Calculated properties

According to PBEsol+U, hexagonal BaMgOS [P6_3mc] has a hole conductivity effective mass (directional harmonic mean) of 2.978 m0, a Hill shear modulus of 24.67 GPa, an isotropic Young's modulus in the Voigt–Reuss–Hill (VRH) scheme of 64.82 GPa, a c11 of 92.49 GPa and a c12 of 46.97 GPa. At the r2SCAN level, monoclinic O8V2W [Cm] shows a hole conductivity effective mass (directional harmonic mean) of 2.141 m0. At the TASK level, orthorhombic Au2K2SSe3 [Amm2] shows a hole conductivity effective mass (directional harmonic mean) of 1.711 m0. At the PBEsol+D3 level, Cd2PbS2Te [P3m1] shows a hole conductivity effective mass (directional harmonic mean) of 0.314 m0. At the r2SCAN+D3(BJ)-ATM level, monoclinic ordered GaP0.4As0.6 [C2] shows a hole conductivity effective mass (directional harmonic mean) of 0.168 m0. According to PBEsol, rhombohedral Al2As7Ga4In [R3m] (remark: doubtful: the gap is so narrow that the bands may be inverted) has a hole conductivity effective mass (directional harmonic mean) of 0.116 m0. At the LDA level, trigonal CdO6PbTe [P312] shows a hole conductivity effective mass (directional harmonic mean) of 1.237 m0. According to AK13, cubic CaF6MgRb2 [Fm-3m] (remark: doubtful) has a hole conductivity effective mass (directional harmonic mean) of 4.607 m0. At the r2SCAN level, rhombohedral ClCsF2 [R-3m] (remark: doubtful) shows a hole conductivity effective mass (directional harmonic mean) of 4.335 m0. According to r2SCAN, rhombohedral Cd2HgMg2S5 [R3m] has a hole conductivity effective mass (directional harmonic mean) of 0.472 m0. According to r2SCAN, hexagonal BaCdHP [P6_3mc] has a hole conductivity effective mass (directional harmonic mean) of 0.365 m0. According to LDA, trigonal C6Si5Ti [P3m1] has a hole conductivity effective mass (directional harmonic mean) of 0.827 m0. At the PBEsol level, tetragonal AlB2N2P [I-4m2] shows a hole conductivity effective mass (directional harmonic mean) of 0.369 m0, a Hill shear modulus of 166.2 GPa, an isotropic Young's modulus in the Voigt–Reuss–Hill (VRH) scheme of 397.3 GPa, a c11 of 472.7 GPa and a c12 of 33.53 GPa. According to rVV10, triclinic BrClN [P-1] has a hole conductivity effective mass (directional harmonic mean) of 1.636 m0, a Hill shear modulus of 4.35 GPa, an isotropic Young's modulus in the Voigt–Reuss–Hill (VRH) scheme of 11.31 GPa and a Poisson's ratio (Voigt–Reuss–Hill average) of 0.301. At the vdW-DF3-opt2 level, monoclinic Ge4HfNi4Ti2Zr [Pm] shows a hole conductivity effective mass (directional harmonic mean) of 0.703 m0 and a ΔH_mix relative to HfTiNi2Ge2 (R3m) and ZrTiNi2Ge2 (R3m) of 0.099 meV per atom. At the r2SCAN level, Rb2Na2MgZn3As4 [Fmm2] (remark: doubtful) shows a hole conductivity effective mass (directional harmonic mean) of 0.473 m0. According to LDA, tetragonal AlBeInS4 [I-4] has a hole conductivity effective mass (directional harmonic mean) of 0.545 m0. At the PBEsol level, trigonal Fe3Si2Ti [P-3m1] shows a hole conductivity effective mass (directional harmonic mean) of 0.365 m0, a Hill shear modulus of 158.5 GPa, an isotropic Young's modulus in the Voigt–Reuss–Hill (VRH) scheme of 393.7 GPa, a highest Γ-point phonon frequency of the simulation cell of 368.5 cm-1, a ΔH_mix relative to FeSi (Pm-3m) and FeTi (Pm-3m) of -175.4 meV per atom and a Poisson's ratio (Voigt–Reuss–Hill average) of 0.242. At the AM05 level, cubic F6MgTi [Fm-3m] (remark: doubtful) shows a hole conductivity effective mass (directional harmonic mean) of 3.141 m0. At the PBEsol level, orthorhombic CaPbSnTe3 [Imm2] shows a hole conductivity effective mass (directional harmonic mean) of 0.128 m0, a Hill shear modulus of 24.97 GPa, an isotropic Young's modulus in the Voigt–Reuss–Hill (VRH) scheme of 63.00 GPa, a Poisson's ratio (Voigt–Reuss–Hill average) of 0.262 and a speed of sound (longitudinal, polycrystalline) of 3.464 km/s. At the r2SCAN+D3(BJ)-ATM level, monoclinic GeO8Sb2Sr [C2/m] (remark: doubtful) shows a hole conductivity effective mass (directional harmonic mean) of 2.312 m0. At the r2SCAN level, tetragonal Cl2F2K2Pb [I4/mmm] shows a hole conductivity effective mass (directional harmonic mean) of 0.596 m0. According to PBEsol, trigonal CsLaMo2O8 [P-3m1] (remark: doubtful) has a hole conductivity effective mass (directional harmonic mean) of 3.783 m0. According to WC, rhombohedral LiNSTh [R-3m] has a hole conductivity effective mass (directional harmonic mean) of 1.054 m0.